Simulation summary

## MgZn3SeSTe2 (Cm)
HSE results
density: 4.694 g/cm³
average nearest-neighbor distance: 2.481 Å
a-axis length: 13.86 Å
lattice parameter b: 4.202 Å
c: 7.237 Å
interaxial angle β in the conventional cell: 100.1 deg

## AsInO3 (Pnma)
r²SCAN results
density: 6.285 g/cm³
average nearest-neighbor distance: 1.882 Å
a-axis length: 6.138 Å
lattice parameter b: 7.921 Å
c: 5.168 Å
mean bond length between the As site and its 8 nearest neighbours: 2.543 Å

## Tl2Al2Se3Te (Pm)
rev-vdW-DF2 results
density: 5.848 g/cm³
average nearest-neighbor distance: 2.516 Å
a-axis length: 6.993 Å
lattice parameter b: 3.949 Å
c: 8.822 Å
interaxial angle β in the conventional cell: 105.4 deg

## TiTe5 (Cmmm)
GGA-PBEsol results
density: 6.723 g/cm³
average nearest-neighbor distance: 2.893 Å
a-axis length: 3.889 Å
lattice parameter b: 14.54 Å
c: 5.993 Å
mean bond length between the Ti site and its 6 nearest neighbours: 2.855 Å

## K2S5 (C2/m)
r²SCAN results
density: 2.269 g/cm³
average nearest-neighbor distance: 2.438 Å
a-axis length: 10.33 Å
lattice parameter b: 7.815 Å
c: 4.726 Å
interaxial angle β in the conventional cell: 113.8 deg
measured: K2S5 (P212121): density = 2.13 g/cm³

## MgB2Te4 (I4/m)
r²SCAN results
density: 4.943 g/cm³
average nearest-neighbor distance: 2.378 Å
a-axis length: 7.826 Å
c: 6.103 Å
mean bond length between the Te site and its 2 nearest neighbours: 2.287 Å

## Hf2TiCrN4 (Imma), Imma order with 62% unlike pairs
r²SCAN results
density: 10.18 g/cm³
average nearest-neighbor distance: 2.166 Å
a-axis length: 6.219 Å
lattice parameter b: 8.761 Å
c: 6.141 Å

## Mg4La4Li3CdIn4 (P-43m)
r²SCAN results
density: 5.056 g/cm³
average nearest-neighbor distance: 3.203 Å
a-axis length: 7.423 Å
mean bond length between the Li site and its 8 nearest neighbours: 3.218 Å

## CaCu3Si2 (P6/mmm)
r²SCAN results
density: 5.281 g/cm³
average nearest-neighbor distance: 2.518 Å
a-axis length: 5.276 Å
c: 3.741 Å
mean bond length between the Cu site and its 8 nearest neighbours: 2.525 Å

## Ta2C (I4/mcm)
GGA-PBEsol results
density: 16.24 g/cm³
average nearest-neighbor distance: 2.392 Å
a-axis length: 5.497 Å
c: 5.061 Å
mean bond length between the Ta site and its 4 nearest neighbours: 2.392 Å
measured: Ta2C (Mo2C type, P-3m1): density = 14.8 g/cm³ (pycnometer)

## C8H9ClN2O3 (P-1)
HSE06+D3 results
density: 1.522 g/cm³
average nearest-neighbor distance: 1.145 Å
a-axis length: 7.708 Å
lattice parameter b: 8.040 Å
c: 9.098 Å
first-shell ⟨d⟩ at the Cl site: 1.703 Å

## rock-salt GeS (Fm-3m)
r²SCAN results
density: 4.442 g/cm³
average nearest-neighbor distance: 2.695 Å
a-axis length: 5.389 Å
mean bond length between the Ge site and its 6 nearest neighbours: 2.695 Å
measured: GeS (amorphous): density = 3.31 g/cm³ (freshly precipitated powder)

## ordered HgSe0.75S0.25 (P-1)
r²SCAN+D3(BJ) results
density: 8.305 g/cm³
average nearest-neighbor distance: 2.457 Å
a-axis length: 7.892 Å
lattice parameter b: 7.899 Å
c: 8.624 Å

## Hg5ZnSTe5 (P3m1)
r²SCAN results
density: 7.353 g/cm³
average nearest-neighbor distance: 2.728 Å
a-axis length: 4.509 Å
c: 22.29 Å
mean bond length between the Hg site and its 4 nearest neighbours: 2.787 Å

## Nb3V3Fe2 (Fmmm), Fmmm ordered phase, 50% dissimilar pairs
r²SCAN results
density: 7.962 g/cm³
average nearest-neighbor distance: 2.611 Å
a-axis length: 6.120 Å
lattice parameter b: 8.464 Å
c: 8.748 Å

## TiNiSi3 (Cmmm)
r²SCAN results
density: 4.482 g/cm³
average nearest-neighbor distance: 2.281 Å
a-axis length: 3.824 Å
lattice parameter b: 20.08 Å
c: 3.682 Å
mean bond length between the Ti site and its 14 nearest neighbours: 2.894 Å